Simulation summary

crystal  system  method  remark  result
clean Si(001)-2×1, with one Sb atom just under the site  reaction SiH3CH3(g) → SiH2CH3* + H* (dissociative adsorption) at the two atoms of one dimer (bare Si and bare Si), 2.36 nm² cell  RPBE//r2SCAN+rVV10  not checked against measurements  adsorption energy prior to reaction, negative for binding -0.03 eV; reaction energy with the separated reactants as the zero of energy, to the product -1.50 eV
a-SiO2 with 4.1 surface OH sites per nm²  etch step (*O)3SiF + HCOOH(g) → (*O)2SiF(OCHO) + *OH (HCOOH breaking the Si-O back bond), Si site, starting coordination 1 F (1.59 Å) + 3 O (1.60, 1.61, 1.63 Å), rupture of the 1.63 Å bond, lateral cell area 1.45 nm²  HSE06-D3(BJ)//r2SCAN+rVV10  not checked against measurements; one patch of a glass that a learned potential made; one site of one small amorphous model; the reference surface relaxed to a lower form; the surface is metastable, as it has a lower form  pre-reaction adsorption energy (negative = favorable) -0.82 eV; product energy minus the sum of the isolated reactant energies -0.85 eV; energy of reaction from isolated reactants to product at the most favorable site sampled -1.13 eV
otherwise H-covered Si(110)  reaction H2O(g) → OH* + H* (dissociative adsorption) at two bonded surface atoms (bare Si and bare Si), 1.25 nm² cell  RPBE//r2SCAN+rVV10  not checked against measurements  adsorption energy prior to reaction, negative for binding -0.42 eV; reaction energy with the separated reactants as the zero of energy, to the product -2.25 eV
fluorinated wurtzite ZnO(10-10) with 11.9 F/nm²  ligand transfer F* + HCOOH → HCOO* + HF, which hands HCOO to a top Zn atom (originally bonded to 4 F and 1 O), 1.34 nm² supercell  r2SCAN+rVV10  not checked against measurements; the surface is metastable, as it has a lower form  pre-reaction adsorption energy, negative for a bound state -1.19 eV; reaction energy ΔE = E(separated products) − E(separated reactants) -0.22 eV; reaction energy from the separated reactants to the adsorbed products, before desorption -0.75 eV; desorption energy of the product molecule 0.54 eV
bare TiN(100)  reaction RuCp2 → Ru(C5H5)* + C5H5* (dissociative adsorption), 1.16 nm² cell  RPBE//r2SCAN+rVV10  not checked against measurements; its electronic state is in doubt  adsorption energy prior to reaction, negative for binding 0.33 eV
H-covered InP(001)-2×2  reaction Mg(C5H5)2(g) + H* → MgC5H5* + C5H6(g) (exchange with a surface group; the molecule's C atom bonds to the surface group's H atom, and the rest of the molecule stays on the surface) at a surface P atom, one H on each dimer, 1.39 nm² cell  RPBE//r2SCAN+rVV10  not checked against measurements  adsorption energy prior to reaction, negative for binding 0.52 eV; net reaction energy including product desorption, from separated reactants to separated products 0.16 eV; reaction energy from separated reactants to adsorbed products, before desorption 0.98 eV; desorption energy E_des (gaseous product) -0.82 eV
Ge(100)-(2×1):H with one H per dimer atom  etch step (*Ge)2(*GeH)GeH + H2O(g) → (*Ge)2(*GeH)Ge(OH) + H2(g) (H2O replacing H), cell area 1.28 nm²  r2SCAN+rVV10  not checked against measurements  pre-reaction adsorption energy (negative = favorable) -0.26 eV; reaction energy ΔE_r (free reactants → free products) -0.01 eV; reaction energy from separated reactants to adsorbed products -0.06 eV; desorption energy E_des of the volatile product 0.06 eV
bare m-ZrO2(-111) surface  etch step CH3Cl(g) → CH3 (on 1 O) + Cl (on 1 Zr) (CH3Cl breaking its C-Cl bond), 1.33 nm² supercell  HSE06-D3(BJ)//r2SCAN+rVV10  not checked against measurements  pre-reaction adsorption energy, negative for a bound state -0.79 eV; reaction energy with the separated reactants as the zero of energy -1.60 eV
clean AlAs (110)  reaction Zn(CH3)2(g) → ZnCH3* + CH3* (dissociative adsorption; ZnCH3 goes to the As atom and CH3 to the Al atom) at two bonded surface atoms (bare Al and bare As), 1.36 nm² supercell  r2SCAN+rVV10  not checked against measurements  adsorption energy prior to reaction, negative for binding -1.44 eV; reaction energy with the separated reactants as the zero of energy, to the product -1.53 eV
AlN(0001) surface with hydrogen adatoms  reaction GeH4(g) + H* → GeH3* + H2(g) (exchange with a surface group; the molecule's H atom bonds to the surface group's H atom, and the rest of the molecule stays on the surface) at a surface Al atom, H coverage of 3/4 monolayer, surface supercell of 1.00 nm²  r2SCAN+rVV10  not checked against measurements  adsorption energy prior to reaction, negative for binding -0.96 eV; net reaction energy including product desorption, from separated reactants to separated products -0.77 eV; reaction energy from separated reactants to adsorbed products, before desorption -1.19 eV; desorption energy E_des (gaseous product) 0.41 eV
bare Ru(0001) surface  reaction Ru(EtCp)2 → C14H17Ru* + H* (dissociative adsorption), 1.01 nm² supercell  RPBE//r2SCAN+rVV10  not checked against measurements  adsorption energy prior to reaction, negative for binding 0.78 eV; reaction energy with the separated reactants as the zero of energy, to the product 1.21 eV; reaction energy for the lowest-energy site found, from separated reactants to product 1.06 eV
clean bixbyite In2O3(111) surface  etch step CHF3(g) → CHF2 (on 1 O) + F (on 2 In) (CHF3 breaking its C-F bond), cell area 1.78 nm²  RPBE//r2SCAN+rVV10  not checked against measurements  pre-reaction adsorption energy (negative = favorable) 0.05 eV; product energy minus the sum of the isolated reactant energies -1.23 eV
bare β-Si3N4(0001)  etch step HBr(g) → Br (on 1 Si) + H (on 1 N) (HBr splitting its H-Br bond, starting over Si and N), 1.50 nm² cell  RPBE//r2SCAN+rVV10  not checked against measurements; the surface is metastable, as it has a lower form  pre-reaction adsorption energy, negative for a bound state -0.28 eV; reaction energy with the separated reactants as the zero of energy -2.79 eV
H-terminated Si0.5Ge0.5(100)-(2×1) with one H per dimer atom  etch step (*Ge)2(*SiH)GeH + NF2(g) → (*Ge)2(*SiH)Ge• + NHF2(g) (NF2• taking H), cell area 1.22 nm²  rev-vdW-DF2//r2SCAN+rVV10  not checked against measurements; one random arrangement of the alloy  pre-reaction adsorption energy (negative = favorable) -0.12 eV; reaction energy ΔE_r (free reactants → free products) -0.22 eV; reaction energy from separated reactants to adsorbed products -0.47 eV; desorption energy E_des of the volatile product 0.25 eV
hydroxylated monoclinic HfO2(-111), with 2.3 terminal OH and 2.3 bridging OH per nm²  reaction O-Hf(C5H5)(NMe2)2* + O3 → O-Hf(NMe2)2(C5H5O3)* (oxidant's insertion; following O-H* + HfCp(NMe2)3 → O-Hf(C5H5)(NMe2)2* + HNMe2; the grafted Hf is bonded to two O of the surface), 1.31 nm² cell  r2SCAN+rVV10  not checked against measurements  adsorption energy prior to reaction, negative for binding -0.30 eV; reaction energy with the separated reactants as the zero of energy, to the product -1.19 eV
H-covered Si(001)-(2×1) whose reaction site has one C atom directly underneath  reaction PH3(g) + H* → PH2* + H2(g) (exchange with a surface group; the two bonds swap partners) at a surface Si atom, 2.36 nm² supercell  HSE06-D3(BJ)//r2SCAN+rVV10  not checked against measurements  adsorption energy prior to reaction, negative for binding -0.28 eV; net reaction energy including product desorption, from separated reactants to separated products -0.32 eV; reaction energy from separated reactants to adsorbed products, before desorption -0.38 eV; desorption energy E_des (gaseous product) 0.06 eV
β-ZrF4(100) slab  ligand transfer F* + SiCl4 → Cl* + SiFCl3, which hands Cl to a top Zr atom (originally bonded to 6 F), 1.54 nm² supercell  HSE06-D3(BJ)//r2SCAN+rVV10  not checked against measurements  pre-reaction adsorption energy, negative for a bound state -0.55 eV; reaction energy from the separated reactants to the adsorbed products, before desorption -0.64 eV; overall reaction energy for the lowest-energy surface structure found, separated reactants to separated products -0.26 eV
Mo(110), with half a layer of O in threefold hollows (2×1)  etch step HCl(g) → Cl (on 3 Mo) + H (on 1 O) (HCl splitting its H-Cl bond, starting over Mo and O), 1.12 nm² supercell  r2SCAN+rVV10  not checked against measurements  pre-reaction adsorption energy, negative for a bound state -0.42 eV; reaction energy with the separated reactants as the zero of energy -1.54 eV
chlorinated α-Al2O3(0001), with 5.1 terminal Cl and 5.1 bridging OH per nm²  etch step *AlCl + *OH + HCl(g) → *AlCl-Cl + H2O(g) (HCl turning OH into H2O), 1.37 nm² cell  RPBE//r2SCAN+rVV10  not checked against measurements  pre-reaction adsorption energy, negative for a bound state 0.38 eV; reaction energy ΔE = E(separated products) − E(separated reactants) 1.16 eV
amorphous InGaZnO4 with 6.9 OH per nm²  reaction O-Ga(NMe2)2* + H2O → O-Ga(NMe2)(OH)* + HNMe2 (co-reactant's ligand exchange; following O-H* + Ga(NMe2)3 → O-Ga(NMe2)2* + HNMe2; the grafted Ga is bonded to one O and one OH of the surface), 1.16 nm² cell  HSE06-D3(BJ)//r2SCAN+rVV10  not checked against measurements; one patch of a glass that a learned potential made  adsorption energy prior to reaction, negative for binding -0.62 eV; net reaction energy including product desorption, from separated reactants to separated products -0.34 eV; reaction energy from separated reactants to adsorbed products, before desorption -0.35 eV; desorption energy E_des (gaseous product) 0.01 eV
bare WC(0001), ending in W  etch step CCl4(g) → CCl3 (on 3 W) + Cl (on 3 W) (CCl4 breaking its C-Cl bond), 0.88 nm² supercell  RPBE//r2SCAN+rVV10  not checked against measurements  pre-reaction adsorption energy, negative for a bound state -0.36 eV; reaction energy with the separated reactants as the zero of energy -1.95 eV
InN(0001) surface with hydrogen adatoms  reaction GaH(g) + H* → GaH2* (insertion in a surface bond) at a surface In atom, H coverage of 3/4 monolayer, surface supercell of 1.30 nm²  HSE06-D3(BJ)//r2SCAN+rVV10  not checked against measurements  adsorption energy prior to reaction, negative for binding -2.57 eV
GaN(000-1) surface with hydrogen adatoms  reaction Ga(CH3)3(g) + H* → Ga(CH3)2* + CH4(g) (exchange with a surface group; the molecule's C atom bonds to the surface group's H atom, and the rest of the molecule stays on the surface) at a surface N atom, H coverage of 3/4 monolayer, surface supercell of 1.05 nm²  rev-vdW-DF2//r2SCAN+rVV10  not checked against measurements  adsorption energy prior to reaction, negative for binding -1.52 eV; net reaction energy including product desorption, from separated reactants to separated products -0.90 eV; reaction energy from separated reactants to adsorbed products, before desorption -1.05 eV; desorption energy E_des (gaseous product) 0.14 eV
hydroxylated β-Ga2O3(010) with a terminal-OH coverage of 5.8 per nm² and a bridging-OH coverage of 5.8 per nm²  reaction O-H* + MoO2Cl2 → O-MoO2Cl* + HCl (first ligand exchange), 1.37 nm² supercell  HSE06-D3(BJ)//r2SCAN+rVV10  not checked against measurements  adsorption energy prior to reaction, negative for binding -1.75 eV; net reaction energy including product desorption, from separated reactants to separated products -0.98 eV; energy of the separated products relative to the separated reactants, at the best site found -1.19 eV; reaction energy from separated reactants to adsorbed products, before desorption -1.37 eV; desorption energy E_des (gaseous product) 0.38 eV